First-principles data

beta-Ge3N4, +2.25% uniaxial strain along [1-100] by DFT-PBEsol → strain energy Es 4.087 meV/atom, uniaxial stress (tension positive) 4.843 GPa
Co3NiAl2 (space group Amm2, orthorhombic) by DFT-PBE (remark: doubtful: it includes the strain energy of another functional's geometry) → formation energy -0.31 eV/atom
SnGe3 (space group P3m1, trigonal) by DFT-PBEsol → cell length a 4.154 Å, length of lattice vector c 6.875 Å, calculated density 5.440 g cm⁻³, mean nearest-neighbor separation 2.514 Å, distance from tin to the closest atom in its first coordination shell 2.590 Å, distance from Sn to its farthest first-shell neighbor 2.651 Å
CsTlTiF6 (space group P3m1) by PBE0 → theoretical minimum vertical band gap 6.165 eV